First-principles data

DFT (PBEsol) run on monoclinic HfO2, Zr hopping between interstitial positions, path: the lowest for long-range travel along one line, charge +2 (remark: a rival form or path lies close; not checked against measurements) finished: activation volume for migration (positive when the barrier increases with pressure) = 10.7 Å^3, strain derivative of the migration barrier for biaxial strain in the (001) plane (tensile positive) = -96 meV/%, strain derivative of the migration barrier for uniaxial stress along [100] (tensile strain positive) = -28 meV/%
hybrid DFT (HSE06) run on C (Fd-3m, no. 227), Cu hopping between interstitial positions, path: the lowest for long-range travel, charge 0 (remark: a rival form or path lies close; the same calculation in r2SCAN missed its lab check) finished: activation volume for migration (positive when the barrier increases with pressure) = -1.0 Å^3, rate of change of the diffusion barrier with equibiaxial tensile strain in the (001) plane, lowest value over orientations = 34 meV/%, dE_m/dε for in-plane biaxial strain, (001) plane (ε > 0 in tension, max. over orientations) = 61 meV/%, minimum strain derivative of the migration barrier over orientations, uniaxial stress along [110] (tensile strain positive) = -180 meV/%, largest (most positive) strain coefficient of the migration energy among orientations, under uniaxial tension along [110] = 214 meV/%
RPBE run on θ-TaN, C hopping between interstitial positions, path: the lowest for long-range travel (remark: a rival form or path lies close; a doubtful electronic state; not checked against measurements) finished: activation volume for migration (positive when the barrier increases with pressure) = -1.0 Å^3, strain derivative of the migration barrier for biaxial strain in the (001) plane (tensile positive) = -147 meV/%, minimum strain derivative of the migration barrier over orientations, uniaxial stress along [100] (tensile strain positive) = -120 meV/%, largest (most positive) strain coefficient of the migration energy among orientations, under uniaxial tension along [100] = -18 meV/%
DFT (r2SCAN) run on orthorhombic NiSi (Pnma, no. 62), vacancy-assisted diffusion of substitutional Zn on Ni sites, path: the lowest for long-range travel along one line (remark: a rival form or path lies close; not checked against measurements) finished: activation volume for migration (positive when the barrier increases with pressure) = 9.2 Å^3, strain derivative of the migration barrier for biaxial strain in the (001) plane (tensile positive) = 94 meV/%, strain derivative of the migration barrier for uniaxial stress along [100] (tensile strain positive) = -44 meV/%
hybrid DFT (HSE06) run on m-ZrO2, vacancy-assisted diffusion of substitutional Cl on O sites, path: the lowest for long-range travel within one plane, charge +3 (remark: a rival form or path lies close; not checked against measurements) finished: activation volume for migration (positive when the barrier increases with pressure) = -4.0 Å^3, strain derivative of the migration barrier for biaxial strain in the (001) plane (tensile positive) = -109 meV/%, strain derivative of the migration barrier for uniaxial stress along [100] (tensile strain positive) = 54 meV/%
DFT (PBEsol) run on Rh (Fm-3m), Sn migration by the vacancy mechanism, path: the lowest for long-range travel, on Rh's site, paired with a vacancy of Rh (remark: this method missed its lab check) finished: activation volume for migration (positive when the barrier increases with pressure) = 2.8 Å^3, rate of change of the diffusion barrier with equibiaxial tensile strain in the (111) plane, lowest value over orientations = -93 meV/%, dE_m/dε for in-plane biaxial strain, (111) plane (ε > 0 in tension, max. over orientations) = -61 meV/%, minimum strain derivative of the migration barrier over orientations, uniaxial stress along [100] (tensile strain positive) = -143 meV/%, largest (most positive) strain coefficient of the migration energy among orientations, under uniaxial tension along [100] = 57 meV/%
DFT (PBEsol) run on zinc-blende GaAs (F-43m, no. 216), Na hopping between interstitial positions, path: the lowest for long-range travel, charge +1 (remark: the same calculation in r2SCAN missed its lab check) finished: activation volume for migration (positive when the barrier increases with pressure) = 5.2 Å^3, strain derivative of the migration barrier for biaxial strain in the (001) plane (tensile positive) = -25 meV/%, minimum strain derivative of the migration barrier over orientations, uniaxial stress along [110] (tensile strain positive) = -39 meV/%, largest (most positive) strain coefficient of the migration energy among orientations, under uniaxial tension along [110] = 15 meV/%
DFT (PBEsol) run on 4H-SiC, vacancy-assisted diffusion of substitutional Sb on Si sites, path: the lowest for long-range travel, charge -2 (remark: a rival form or path lies close; not checked against measurements) finished: activation volume for migration (positive when the barrier increases with pressure) = -2.3 Å^3